DFT results

crystal  symmetry  system  functional  remark  surface energy [J/m²]
(123̄0)-oriented RbMo₃Te₃ surface  P6₃/m  -  RPBE  perhaps lowered by a distortion  0.11
wurtzite-derived Mg$_{2}$SbN$_{3}$  Cmc2$_{1}$  (001) surface plane  DFT-r2SCAN  may be polar  1.68
In$_{3}$AlSb$_{4}$  P-43m  (310) surface plane  r2SCAN+rVV10  -  0.68
ThRhSi$_{3}$  I4mm  (112) surface plane  DFT-r2SCAN  -  1.36
Ag$_{16}$HgZn$_{7}$Si$_{8}$Se$_{32}$  I-4  (211) surface plane  DFT-r2SCAN  -  0.39
Li$_{2}$Mn$_{2}$Si$_{4}$O$_{11}$  P-1  (011) surface plane  r2SCAN+U  -  0.83
Sc3Ni2  P-1  (1-20) surface, no spin  DFT-r2SCAN  -  1.39
Ti4ZnN2  P63/mmc  (10-11) surface  DFT-r2SCAN  -  2.13
Hf3Sn  P42/n  (100) surface  r2SCAN+rVV10  -  1.88
BaCu$_{2}$GeS$_{4}$  P3$_{1}$21  (10-11) surface plane  r2SCAN+rVV10  may be polar  0.72
Cu$_{2}$InAlSe$_{2}$S$_{2}$  P1  (100) surface plane  DFT-r2SCAN  -  0.47
Ta4W  I4/m  (301) surface  DFT-r2SCAN  -  3.01
AuZn$_{4}$  I4/m  (301) surface plane  DFT-r2SCAN  -  0.84
ScB$_{4}$  P4/mbm  (211) surface plane  DFT-r2SCAN  -  1.91
LaPtIn  P-62m  (10-11) surface plane  DFT-r2SCAN  -  1.12
Bi$_{15}$PdSc$_{16}$S$_{48}$  P1  (101) surface plane  DFT-r2SCAN  -  0.38
HfSi$_{2}$O$_{6}$  C2/c  (100) surface plane  DFT-r2SCAN  -  1.12
Cs$_{3}$Ag$_{3}$Bi$_{2}$  R-3m  (0001) surface plane  DFT-r2SCAN  may be polar  0.28
Hf$_{15}$PtC$_{8}$N$_{8}$  P1  (001) surface plane  DFT-PBEsol  -  2.05
Pd$_{3}$Ag  I4/mmm  (001) surface plane  DFT-r2SCAN  -  1.56
Nb$_{3}$B$_{2}$  P4/mbm  (101) surface plane  DFT-r2SCAN  -  3.33
cesium monouranate (Cs$_{2}$UO$_{4}$)  I4/mmm  (001) surface plane  r2SCAN+rVV10  -  0.21
Ti$_{5}$Si$_{4}$  P4$_{1}$2$_{1}$2  (201) surface plane  DFT-r2SCAN  -  2.16
UCo4B  P6/mmm  (0001) surface  DFT-r2SCAN  -  2.29